Computed values

| crystal | symmetry | case | functional | remark | result |
|---|---|---|---|---|---|
| tetragonal Ba4Zr3O10 | #139 | electrons in the conduction band | r²SCAN + spin-orbit coupling | - | (PF/τ)_max (300 K) 6.3 ×10¹⁰ W/(m K² s); (PF/τ)_max (600 K) 19 ×10¹⁰ W/(m K² s); (PF/τ)_max (900 K) 37 ×10¹⁰ W/(m K² s) |
| tetragonal MgAl2Te4 | #82 | - | r²SCAN+rVV10 | - | ω_max 349 cm-1; highest LO phonon frequency at Γ 345 cm-1; average phonon frequency ⟨ω⟩ 169 cm-1; Θ_D from the first moment of the phonon DOS 325 K; width of the largest phonon bandgap 94 cm-1; zero-point energy correction 31.5 meV/atom |
| orthorhombic GdMnGe2O7 | #67 | - | r²SCAN+U | - | Gd root mean square displacement (1D RMSD) at 298 K 0.064 angstrom; Mn root mean square displacement (1D RMSD) at 298 K 0.074 angstrom; Ge root mean square displacement (1D RMSD) at 298 K 0.065 angstrom; O root mean square displacement (1D RMSD) at 298 K 0.079 angstrom |
| SrMn2S4 | Fdd2 | - | DFT-r2SCAN | - | Sr root mean square displacement (1D RMSD) at 0 K 0.046 angstrom; Mn root mean square displacement (1D RMSD) at 0 K 0.047 angstrom; S root mean square displacement (1D RMSD) at 0 K 0.055 angstrom |
| rhombohedral MnIn2TiO6 | #146 | at 300 K | r²SCAN+U | - | a-axis κ_ph within one 100 nm crystallite 4.4 W m⁻¹ K⁻¹; κ_L ∥ b (within one 100 nm grain) 4.4 W m⁻¹ K⁻¹; κ_L along c in a single 100 nm grain 4.1 W m⁻¹ K⁻¹ |
| monoclinic AsSeS | #4 | hole transport | HSE06 + spin-orbit coupling | - | thermopower at 300 K for a doping level of 1e+18 cm⁻³ 514 μV K⁻¹; thermopower at 300 K for a doping level of 1e+19 cm⁻³ 321 μV K⁻¹; thermopower at 300 K for a doping level of 1e+20 cm⁻³ 163 μV K⁻¹; thermopower at 300 K for a doping level of 1e+21 cm⁻³ 56 μV K⁻¹ |
| monoclinic BaTeO3 | #11 | electrons in the conduction band | r²SCAN + spin-orbit coupling | - | thermopower at 900 K for a doping level of 1e+18 cm⁻³ -744 μV K⁻¹; thermopower at 900 K for a doping level of 1e+19 cm⁻³ -546 μV K⁻¹; thermopower at 900 K for a doping level of 1e+20 cm⁻³ -347 μV K⁻¹; thermopower at 900 K for a doping level of 1e+21 cm⁻³ -148 μV K⁻¹ |
| Mg2OS | Pmmn | electrons | HSE06 + spin-orbit coupling | - | thermopower at 600 K for a doping level of 1e+18 cm⁻³ -537 μV K⁻¹; thermopower at 600 K for a doping level of 1e+19 cm⁻³ -340 μV K⁻¹; thermopower at 600 K for a doping level of 1e+20 cm⁻³ -160 μV K⁻¹; thermopower at 600 K for a doping level of 1e+21 cm⁻³ -52 μV K⁻¹ |
| CaTiSiO5 | C2/c | at 300 K | DFT-r2SCAN | - | phonon frequency below which 50% of the heat is carried 127 cm-1; phonon frequency below which 90% of the heat is carried 435 cm-1 |
| triclinic CaCrP2O7 | #2 | - | r²SCAN+U and HSE06 | - | high-frequency relative permittivity 2.83; ionic part of the relative permittivity 4.76; n 1.68; birefringence δ 0.030; below-gap reflectance 0.065; electronic polarisability 11.9 Å³ per formula unit |
| monoclinic SrLaI4 | #15 | - | r²SCAN + spin-orbit coupling | The undoped crystal's own electrons and holes change the coefficient by 10 μV/K or more up to 10²⁰ per cm³ at 300 K, up to 10²⁰ at 600 K and up to 10²⁰ at 900 K, and the second set's often at heavier doping and lower temperature too. Those values hang on the overlap, and on giving electrons and holes the same relaxation time. r2SCAN can close a real gap | σ/τ at zero doping and T = 300 K 42 ×10¹⁸ per Ω m s; σ/τ at zero doping and T = 600 K 51 ×10¹⁸ per Ω m s; σ/τ at zero doping and T = 900 K 54 ×10¹⁸ per Ω m s |
| orthorhombic CaSnO3 | - | - | DFT-r2SCAN | - | α_V/3 at 300 K 8.0 10⁻⁶/K; mean coefficient of linear thermal expansion from 300 to 1000 K 9.5 10⁻⁶/K; fully quasi-harmonic thermal expansion coefficient at 300 K 8.3 10⁻⁶/K; average Gruneisen parameter at 300 K 1.47; rate of pressure rise with temperature at constant volume at 300 K 3.9 MPa/K; ZPE-induced relative change in equilibrium volume 0.75 % of volume |
| tetragonal AgGaSiS4 | #82 | at 300 K | DFT-r2SCAN | - | 100 × F_cubic/F_harmonic at classical thermal displacements 18; Γ_4ph as a percentage of Γ_total for heat-carrying phonons 17; wave-like tunneling share of κ_L in percent 4 |
| monoclinic Sr2AgAl3 | #8 | - | DFT-r2SCAN | - | phonon energy ħω below which 50% of the resistivity ρ(77 K) arises 12 meV |
| hexagonal ZrMn2 | #194 | - | DFT-r2SCAN | - | square root of the c-axis mean-square displacement (MSD) of Zr at 298 K 0.067 angstrom; √⟨u_⊥c²⟩ of Zr at 298 K 0.068 angstrom; square root of the c-axis mean-square displacement (MSD) of Mn at 298 K 0.078 angstrom; √⟨u_⊥c²⟩ of Mn at 298 K 0.069 angstrom |
| monoclinic CuMnO2 | #12 | - | r²SCAN+U and HSE06 | - | static relative permittivity 9.5 |